{"compound": "YFe₄Ge₂ (yttrium iron germanide)", "space_group": "P4₂/mnm, #136", "system": "(110) slab", "method": "r²SCAN", "surface energy σ [J m⁻²]": 1.64}
{"compound": "monoclinic BaBiO3", "space_group": "C2/m", "method": "r²SCAN", "E_form [eV/atom]": -2.00}
{"compound": "Sc6Ni2Si", "space_group": "Immm", "method": "GGA-PBEsol", "crystallographic density D_x [g/cm3]": 4.10, "energy above the lowest-energy combination of other phases [meV per atom]": 34, "D(E_F) [per eV per atom]": 0.82}
{"compound": "Na₄P₂S₆", "space_group": "C2/m, #12", "method": "r²SCAN", "E_form [eV/atom]": -1.01}